Simulation summary

Formula & Symmetry & System & Functional & Result & experiment \\
\hline
layered α-lithium aluminium oxide & - & - & r²SCAN & density 3.43 g/cm³; energy above competing phases -86 meV/atom; cohesive energy 5.68 eV/atom & density = 3.4 g/cm³ (α, theoretical density) \\
cubic Ra$_2$RuH$_6$ & #225 & - & r2SCAN+rVV10 & volume 15.3 Å³ per atom & - \\
triclinic BeCd$_7$SnSi$_7$As$_{12}$P$_4$ & #1 & - & B3LYP & formation energy -0.20 eV per atom & - \\
Sc8HfB12N2F & R3m & - & r²SCAN & density 4.64 g/cm³; energy above competing phases 29 meV/atom; cohesive energy 6.42 eV/atom; states at Fermi level 0.25 per eV per atom & - \\
Mo5Ge3 & I4/mcm & - & r²SCAN & magnetic moment 0.00 μB per atom & - \\
PdGa5Al3O14 & Cm & - & r²SCAN & electronic permittivity by r2SCAN 4.04 & - \\
orthorhombic Ba$_2$(PO$_4$)I & #57 & - & PBE0 & band gap by PBE0 6.00 eV & - \\
rhombohedral Lu$_2$OsAl$_3$ & #166 & (11$\bar{2}$3) facet & r²SCAN & surface energy 1.60 J/m² & - \\
Ni2PtSe4 & R-3m & - & r²SCAN & density 7.86 g/cm³; energy above competing phases 89 meV/atom; cohesive energy 3.89 eV/atom; states at Fermi level 0.42 per eV per atom & - \\
trigonal Pt$_8$Hg & #164 & - & r²SCAN & volume 15.7 Å³ per atom & - \\
orthorhombic CsMo$_2$O$_6$ & #65 & (010) facet & r²SCAN & surface energy 0.27 J/m² & - \\
monoclinic InSbO$_2$F$_4$ & #14 & - & r2SCAN+rVV10 & shear modulus 42 GPa; Young's modulus 100 GPa & - \\
8H-carborundum & #186 & - & r²SCAN & density-of-states mass of the electrons 0.84 mₑ; density-of-states mass of the holes 2.09 mₑ; electrons' least distance to the next band, among the states near their edge 0.16 eV; electron mass in the lightest direction 0.35 mₑ; electron mass in the heaviest direction 0.42 mₑ; distance from the electrons' edge to the other spin's 0.00 eV & SiC (alpha, wurtzite, P63mc): electron mass = 0.6 m_e (300 K) \\
monoclinic Cd$_6$Si$_2$As$_5$Cl$_5$ & #5 & (001) facet & r²SCAN & ionization energy 6.80 eV & - \\
Sr4GeS2 & I41/amd & - & r²SCAN & formation energy -1.60 eV per atom & - \\
monoclinic Mg$_2$UN$_3$ & #12 & - & r²SCAN & bulk modulus 148 GPa & - \\